Simulation summary

Compound  Symmetry  System  Theory  Remark  Result
Hf2CaSrO6  P2_1/m, no. 11  F on the O site (F(O))  a hydrogen-like model (on r²SCAN+rVV10's band mass)  a hydrogen-like estimate  HSE06 ionization energy of the deepest defect level, measured from the nearer band edge 0.01 eV; HSE06 dopant donor ionization energy EC − ED 0.01 eV
ThSiS4  I-42d, no. 122  (100) surface  DFT (r2SCAN)  -  ionization energy 6.50 eV
CsTi3W4Si14N28  P-6  -  DFT (r2SCAN)  without spin-orbit coupling  computed Eg 0.00 eV
Ca15EuO32  I4/mmm, no. 139  -  PBE0  the magnetic order is undecided  magnetic moment 0.15 μB/atom
SrCs2SiO4  P2_1/m, no. 11  -  DFT (r2SCAN)  -  ΔHf -2.66 eV atom⁻¹
CaSr2GeI2  C2/m, no. 12  -  r²SCAN+rVV10  -  bulk modulus 24 GPa
olivine-type MnCaGeO4  -  -  DFT (r2SCAN)  -  ΔHf -2.32 eV atom⁻¹
Al2Ag3Si3BO12  C2, no. 5  -  hybrid DFT (HSE06)  -  magnetic moment 0.00 μB/atom
CoRb2Te3O12  P-1, no. 2  -  r²SCAN+U  -  ΔHf -1.33 eV atom⁻¹
Ti10Li5B24  P2/m, no. 10  -  DFT (r2SCAN)  -  density 3.31 g/cc; cohesive energy Ec 6.11 eV atom⁻¹; density of states at the Fermi level 0.128 per eV per atom
Sr3AsN  Pnma, no. 62  (001) surface  DFT (r2SCAN)  perhaps lowered by a distortion  surface energy per unit area 0.68 J/m²
Heusler MnRh2Si  -  (211) surface  DFT (r2SCAN)  -  electron work function 4.23 eV